bare Co(0001) surface, ordered monolayer of the phosphonic acid C18H39O3P (R-PO(OH)2 → RPO3H* + ½ H2, R = octadecyl), surface density 4.76 molecules per nm², 1 in each cell | BEEF-vdW on rev-vdW-DF2 geometries (remark: this kind of calculation missed its lab check; such changes were mostly too negative) | change in work function after coating (Δφ) -1.43 eV
unmodified ZrO₂(001) in the monoclinic phase, ordered monolayer of the phosphonic acid C6H7O3P (R-PO(OH)2 → RPO3H* + H*, R = phenyl, H* on a surface anion), surface density 3.73 molecules per nm², 1 in each cell | rev-vdW-DF2 (remark: this kind of calculation missed its lab check; such changes were mostly too negative; the surface may rebuild to a lower form; includes a rearrangement of the surface) | ΔΦ (vacuum level shift, no band bending) -1.46 eV
bare Nb(110) surface, ordered monolayer of the carboxylic acid C7H6O2 (R-COOH → RCOO* + ½ H2, R = phenyl), surface density 4.34 molecules per nm², 2 in each cell | optB88-vdW on rev-vdW-DF2 geometries (remark: this kind of calculation missed its lab check; such changes were mostly too negative; noisy by about 0.05 eV; a carboxylate has bent over, and binds through its carbon too) | change in work function after coating (Δφ) -1.11 eV
bare Rh(111), ordered monolayer of the phosphonic acid C11H25O4P (R-PO(OH)2 → RPO3H* + ½ H2, R = 11-hydroxyundecyl), 4.6 molecules per nm², 2 per cell | r²SCAN+rVV10 on rev-vdW-DF2 geometries (remark: this kind of calculation missed its lab check; such changes were mostly too negative) | change in work function after coating (Δφ) -1.62 eV
bare MgO(100), ordered monolayer of the carboxylic acid C5H10O2 (R-COOH → RCOO* + H*, R = butyl, H* on a surface anion), 4.55 molecules per nm², 2 per cell | rev-vdW-DF2 (remark: this kind of calculation missed its lab check; such changes were mostly too negative) | ΔΦ (vacuum level shift, no band bending) 0.79 eV
bare Al(111) surface, ordered monolayer of the thiol C8H18S (R-SH → RS* + ½ H2, R = octyl), surface density 3.63 molecules per nm², 1 in each cell | rev-vdW-DF2 (remark: this kind of calculation missed its lab check; such changes were mostly too negative; a thicker slab binds a little more weakly) | change in work function after coating (Δφ) -0.86 eV
bare CoSi2(111), ending in a Si-Co-Si trilayer, ordered monolayer of the carboxylic acid C7H6O2 (R-COOH → RCOO* + ½ H2, R = phenyl), surface density 3.28 molecules per nm², 2 in each cell | rev-vdW-DF2 (remark: this kind of calculation missed its lab check; such changes were mostly too negative) | change in work function after coating (Δφ) -2.32 eV
bare Au(111) surface, ordered monolayer of the thiol C11H24OS (R-SH → RS* + ½ H2, R = 11-hydroxyundecyl), surface density 5.49 molecules per nm², 2 in each cell | optB88-vdW on rev-vdW-DF2 geometries (remark: this kind of calculation missed its lab check; without the metal adatoms that real thiolates bind; such changes were mostly too negative; noisy by about 0.05 eV; without the herringbone reconstruction) | change in work function after coating (Δφ) -0.84 eV
pristine RuO₂(110), ordered monolayer of the sulfonic acid C8H18O3S (R-SO3H → RSO3* + H*, R = octyl, H* on a surface anion), surface density 2.55 molecules per nm², 1 in each cell | BEEF-vdW on rev-vdW-DF2 geometries (remark: this kind of calculation missed its lab check; r2SCAN+rVV10's magnetism here may be an artefact; such changes were mostly too negative; without spin, though the layer may be magnetic) | change in work function after coating (Δφ) -0.98 eV
Si(111), with one OH on each top Si atom, ordered monolayer of the aminosilane C14H16F17NSi (O-H* + R-SiMe2(NMe2) → O-SiMe2R* + HNMe2, R = 1H,1H,2H,2H-perfluorodecyl), 2.61 molecules per nm², 1 per cell | rev-vdW-DF2 (remark: this kind of calculation missed its lab check; such changes were mostly too negative) | ΔΦ (vacuum level shift, no band bending) 0.85 eV
bare Cu(100) surface, ordered monolayer of the carboxylic acid C12H22O2 (R-COOH → RCOO* + ½ H2, R = undec-10-enyl), surface density 4.51 molecules per nm², 2 in each cell | BEEF-vdW on rev-vdW-DF2 geometries (remark: this kind of calculation missed its lab check; such changes were mostly too negative) | change in work function after coating (Δφ) -0.23 eV
pristine GaN(101̄0), ordered monolayer of the thiol C6HF5S (R-SH → RS* + H*, R = pentafluorophenyl, H* on a surface anion), surface density 3.04 molecules per nm², 1 in each cell | optB88-vdW on rev-vdW-DF2 geometries (remark: this kind of calculation missed its lab check; such changes were mostly too negative) | ΔΦ (vacuum level shift, no band bending) 0.47 eV
pristine AlN(101̄0), ordered monolayer of the phosphonic acid C11H25O3P (R-PO(OH)2 → RPO3H* + H*, R = undecyl, H* on a surface anion), surface density 3.24 molecules per nm², 1 in each cell | BEEF-vdW on rev-vdW-DF2 geometries (remark: this kind of calculation missed its lab check; such changes were mostly too negative; protons moved, so the layer isn't quite the equation's product) | ΔΦ (vacuum level shift, no band bending) 0.88 eV
rutile GeO₂, clean (110) surface, ordered monolayer of the carboxylic acid C19H38O2 (R-COOH → RCOO* + H*, R = octadecyl, H* on a surface anion), surface density 4.2 molecules per nm², 3 in each cell | optB88-vdW on rev-vdW-DF2 geometries (remark: this kind of calculation missed its lab check; sensitive to the slab's thickness; such changes were mostly too negative) | ΔΦ (vacuum level shift, no band bending) -1.70 eV
bare Ni(111) surface, ordered monolayer of the carboxylic acid C11H5F17O2 (R-COOH → RCOO* + ½ H2, R = 1H,1H,2H,2H-perfluorodecyl), surface density 2.75 molecules per nm², 1 in each cell | r²SCAN+rVV10 on rev-vdW-DF2 geometries (remark: this kind of calculation missed its lab check; such changes were mostly too negative) | change in work function after coating (Δφ) 0.43 eV
bare Ta(110) surface, ordered monolayer of the phosphonic acid C7H9O3P (R-PO(OH)2 → RPO3H* + ½ H2, R = benzyl), surface density 4.35 molecules per nm², 2 in each cell | rev-vdW-DF2 (remark: this kind of calculation missed its lab check; such changes were mostly too negative) | change in work function after coating (Δφ) -2.39 eV